amorphous oxide of In and Zn in the atomic ratio 5:1, O atom (bonded to 4 In and 1 Zn; 3.52 Å from the defect) at an O vacancy holding two H (charge 0; as two H on metals; the missing O was bonded to 2 In and 1 Zn; nearest metals Zn at 1.9 Å, In at 2.2 Å, In at 2.4 Å, Zn at 3.2 Å and In at 3.4 Å)
functional: LAK on r²SCAN geometries
remark: such values missed their lab check; a learned potential made the glass; the structure isn't a minimum in HSE06
¹⁷O NMR quadrupolar coupling parameter C_Q: -1.74 MHz

hydroxylated (0001) surface of α-Al₂O₃ at a bridging OH coverage of 15.3 nm⁻², band of the O-H stretch of hydrogen-bonded OH bonded to two Al and Hf (2 modes per cell) at the reacting site before the step O-H* + O-Hf(OH)3* → (O)2Hf(OH)2* + H2O (earlier: HfCl4 binds at O-H and loses Cl as HCl, then H2O replaces the grafted group's Cl with OH, releasing HCl (three times)), cell area 1.4 nm²
functional: rev-vdW-DF2
remark: not checked against measurements
out-of-plane IR intensity per cell: 3.3 km/mol

vitreous Ga₂O₃, reaction Ga-O + H2 → Ga-H + H-O of one molecule with one Ga-O bond, local geometry of one site picked for low-energy transition and final states: 1.78 Å bond from the attacked Ga (4 O ligands) to the leaving O (bound to 2 Ga, 140° apart)
functional: PBE0-D3(BJ) on r²SCAN+rVV10 geometries
remark: a learned potential made the glass
computed supercell bandgap at the Γ point prior to insertion of the molecule: 4.38 eV
computed zone-center band gap of the supercell with the intact molecule next to the reaction site: 4.50 eV

deposition of Ni₃Al(s) from 3 Ni(CO)₄(g) and one Al(CH₃)₃(g) with release of 12 CO(g) and 3 CH₃(g)
functional: ωB97M-V with measured sublimation enthalpies and rev-vdW-DF2's formation energy of the solid
remark: this method missed its lab check
ΔH(298 K) of reaction: 5.80 eV

the second transition state in the aqueous cleavage of the Si-O bond of Si(OH)2-O in the ring Si(OH)2O(SiH2O)4 (a cluster model of SiO2) by HF2⁻ with NH4⁺, 3 further explicit waters, etchant at 1 mol/L, its parts already together, associative path; at this point: H transfer
functional: B3LYP-D4/C-PCM
Si–O distance to the leaving group: 1.898 Å
magnitude of the imaginary wavenumber: 117 cm^-1

As1 Ga1, interstitial Co atom, charge +1, spin 1, about Td symmetry, nucleus: As with 4 Ga at 2.47 to 2.49 Å and 1 Co at 2.83 Å, 2.83 Å from the atom with the most spin, mean of 6 alike
functional: DD-PBE0 on HSE06 geometries
C_Q(⁷⁵As): 36.7 MHz
net spin within the atom's Voronoi cell: 0.008 electrons

amorphous In-Ga-Zn oxide (In:Ga:Zn = 10:1:1), O atom (bonded to 1 In and 2 Ga at 1.82 to 2.10 Å), defect-free, quenched sample 6
functional: HSE06 on r²SCAN geometries
remark: such values missed their lab check; a learned potential made the glass
¹⁷O NMR quadrupolar coupling parameter C_Q: 6.74 MHz

the reaction Rh(EtCp)(chd)* → Rh(cyclo[CH2CHCHCHCHCH])(EtCp)* + H* on Rh(211) precovered with 7.9 NH per nm², 1.78 nm² cell, chd: 1,3-cyclohexadiene
functional: harmonic transition-state theory on RPBE//rev-vdW-DF2
remark: may be too fast, as any rise to the separated fragments isn't counted; the reactant is unbound in this method, so this means little
base-10 logarithm of the forward reaction rate constant in s⁻¹ at 200 °C: -1.2
base-10 logarithm of the forward reaction rate constant in s⁻¹ at 300 °C: 1.2
base-10 logarithm of the forward reaction rate constant in s⁻¹ at 400 °C: 2.9

cubic Ir (Fm3̄m, No. 225), unsupported 3.95-nm-thick nanosheet with (110) faces, made, 29 atomic layers thick, [11̄0] transport at 300 K, states projected onto atom-centered spheres
functional: r2SCAN
remark: a lower magnetic state may have been missed
fraction of the ballistic conductance carried by surface states (more than 75% of their weight within 5 Å of the surface): 4 %

H–I bond scission in adsorbed HI to give adatoms on chlorine-precovered Mo(110) (8.9 Cl atoms/nm²), surface cell area 1.12 nm²
functional: RPBE//rev-vdW-DF2
remark: the layer rearranges into a higher form than its reference, and a lower one may exist; the barrier may be too low, as DFT didn't follow the whole path; the reactant is unbound in this method, so this means little
forward barrier E_a,fwd, referenced to the adsorbed reactant: 1.02 eV

Mg-Zr co-doped wurtzite AlN with 16.7% Mg and 16.7% Zr on the cation sites, (0001) layer under equibiaxial strain of -2%, one Al₃₂Mg₈Zr₈N₄₈ special quasi-random cell, domain-wall-free polarity inversion through the h-BN-like layered structure
functional: r2SCAN
remark: the same calculation in r2SCAN+rVV10 missed its lab check; real films switch at far lower fields
intrinsic coercive field from the maximum slope of the switching path, forward: 32.9 MV/cm
intrinsic E_c from the steepest slope of the path (backward): 32.3 MV/cm

gaseous Hf(O)H2, name: dihydridooxohafnium
functional: binary-encounter-Bethe (BEB) theory on G0W0 levels//ωB97X-D3(BJ)
remark: not checked against measurements
12 eV total electron ionisation (EI) cross-section: 0.415 Å²
15 eV total electron ionisation (EI) cross-section: 1.81 Å²
20 eV total electron ionisation (EI) cross-section: 3.68 Å²
30 eV total electron ionisation (EI) cross-section: 5.80 Å²
50 eV total electron ionisation (EI) cross-section: 7.32 Å²
70 eV total electron ionisation (EI) cross-section: 7.63 Å²

a shorted capacitor of tetragonal (P4mm) KNbO3 (001) between V(001) electrodes, 16 cation planes thick, ending in NbO2 below and KO above, bcc V strained to fit the film, abrupt single-domain model, polarized away from the top interface, reached by spontaneous reversal from the opposite polarity
functional: PBEsol with a finer k-mesh on r²SCAN+rVV10 geometries
remark: the same calculation in HSE06 missed its lab check; the electrode is strained by up to 5.8%; sensitive to the k-mesh; carriers spilled into the film in r2SCAN+rVV10, so barriers and fields reflect a pinned band edge, not the interface
electron barrier height for polarization directed away from the interface: -0.29 eV
n-type Schottky barrier with polarisation pointing towards the interface: -0.14 eV
φ_Bp at the interface where P points from the electrode into the film: 1.84 eV
depth of the valence-band maximum below the electrode Fermi level (P toward the interface): 1.70 eV

HF attack on a SiF₃-N(CH₃)SiH₃ cluster representing SiCN with Si–N bond rupture in aqueous medium, 1 M etchant, 3 more waters treated explicitly, associative channel
functional: ωB97M-V/C-PCM//B3LYP-D4
remark: this method missed its lab check
complexation free energy at 25 °C (reactant complex minus separated reactants): 35.3 kJ mol⁻¹
ΔG‡(TS1) vs. separated reactants (Si–F formation + H transfer, 25 °C): 43.9 kJ mol⁻¹
Gibbs energy change from the separated reactants to the first intermediate (adduct) at 25 °C: 23.5 kJ mol⁻¹
relative Gibbs energy of the adduct INT2 (25 °C, separated reactants as zero): -24.0 kJ mol⁻¹
Gibbs free energy of TS3 (Si-O bond formation) relative to the separated reactants at 25 °C: -13.1 kJ mol⁻¹
G_rel of the 3rd intermediate (adduct, T = 25 °C, zero at isolated reactants): -48.2 kJ mol⁻¹

reaction Cu(acac)2(g) + Si2H6(g) → Cu(s) + 2 SiH3OC(CH3)(CHC(CH3)(O))(g), acac: acetylacetonate
functional: r²SCAN+rVV10//rev-vdW-DF2
remark: this method missed its lab check, putting depositions too far uphill
electronic contribution to the reaction energy: -1.54 eV
Gibbs free energy change at 200 °C for gaseous reactants and products each at 1 bar: -1.47 eV
Gibbs free energy change at 300 °C for gaseous reactants and products each at 1 bar: -1.47 eV
Gibbs free energy change at 400 °C for gaseous reactants and products each at 1 bar: -1.46 eV

amorphous oxide of In and Zn in the atomic ratio 1:3, Zn atom (bonded to 4 O; 3.25 Å from the defect) at interstitial H (charge -1; as a hydroxyl; nearest metals Zn at 2.5 Å, Zn at 2.6 Å, Zn at 2.7 Å, Zn at 2.7 Å and Zn at 2.8 Å)
functional: r2SCAN
remark: such values missed their lab check; a learned potential made the glass; it may ionize in a larger cell; metals trap two of the electrons, and in HSE06 such forms are almost never as stable as charge +1; includes a lasting rearrangement of the glass
electric quadrupole interaction constant C_Q(⁶⁷Zn): -21.8 MHz
η (EFG): 0.69